{"formula": "TiNb3C3", "sg": "R3m", "case": "neutral N interstitial, 28-atom cell", "xc": "HISS", "density of states within about 0.4 eV of the Fermi level [states/eV per atom]": 0.236}
{"formula": "Au5 Cu1 Sn4", "sg": "I4, #79", "case": "(110) surface, film thickness 5.9 Å", "xc": "r2SCAN+SOC", "work function [eV]": 4.40}
{"formula": "Ga4 La1 Ni1 Rh2", "sg": "R-3m, #166", "case": "V(La)[0], 32-atom supercell", "xc": "HSE06", "density of states within about 0.4 eV of the Fermi level [states/eV per atom]": 0.346}
{"formula": "In1 Sn1 Y1", "sg": "P3m1, #156", "case": "(11-20) surface, film thickness 4.6 Å", "xc": "r2SCAN", "mean distance to the nearest neighbour [Å]": 3.046, "distance between the film's outermost nuclei [Å]": 3.214, "shortest distance between two atoms [Å]": 2.935}
{"formula": "Hg3 Se2 Te2 Zn1", "sg": "Pm, #6", "case": "V(Zn)[0], 32-atom supercell", "xc": "r2SCAN", "mean outward shift of the defect site's first shell of neighbours [Å]": 0.034, "largest shift of a host atom [Å]": 0.300}
{"formula": "Ge2 Ir2 La1 Mg1", "sg": "P-3m1, #164", "case": "Ca(La), 1-in-6 replacement", "xc": "r2SCAN", "substitution energy [eV]": 0.89}
{"formula": "RuRh3", "sg": "I4/mmm", "case": "(100) surface, 3.8 Å film", "xc": "r2SCAN+rVV10", "density of states within about 0.2 eV of the Fermi level [states/eV per atom]": 1.818}
{"formula": "Ba2 Ge1 O4", "sg": "I4/mmm, #139", "case": "(001) surface, film thickness 12.9 Å", "xc": "MS-PBEl", "ionization energy [eV]": 2.84}
{"formula": "La3Pt4Ge2", "sg": "C2/m", "case": "(001) surface, 16.5 Å film", "xc": "HSE06", "theoretical band gap [eV]": 0.00}
{"formula": "Ag1 Br6 Na2 Sb1", "sg": "R3, #146", "case": "Ag(Na)[0] (site 2 of 2), pure-element reservoirs, 40-atom supercell", "xc": "PBEsol", "formation energy [eV]": 2.66}
{"formula": "Cu3 Ge5 K2 O14", "sg": "P-1, #2", "case": "In(Ge) (site 3 of 3), 1-in-5 replacement", "xc": "HSEsol", "remark": "doubtful", "theoretical widest gap near the Fermi level [eV]": 1.114}
{"formula": "Cu2 Pt1", "sg": "I4_1/amd, #141", "xc": "MS-PBEl", "remark": "doubtful: it includes the strain energy of another functional's geometry", "formation energy [eV/atom]": -0.14}
{"formula": "As1 Cd1 Cs1", "sg": "P4/nmm, #129", "case": "(100) surface, film thickness 9.2 Å", "xc": "HSE06", "surface energy [J/m2]": 0.34}
{"formula": "Ba3ScTi2O9", "sg": "P-3m1", "case": "neutral N interstitial, 30-atom cell", "xc": "PBEsol", "density of states within about 0.4 eV of the Fermi level [states/eV per atom]": 0.018, "net spin moment of the cell [μB]": 1, "largest spin moment on one atom [μB]": 0.334}
{"formula": "Au1 Co1 Ti2", "sg": "P2_1/m, #11", "xc": "BEEF-vdW", "density of states within about 0.4 eV of the Fermi level [states/eV per atom]": 0.938}
{"formula": "Se2 Sn1 Ta1", "sg": "P-6m2, #187", "xc": "r2SCAN+SOC", "density of states within about 0.2 eV of the Fermi level [states/eV per atom]": 0.377, "mean Fermi velocity [10⁵ m/s]": 5.060}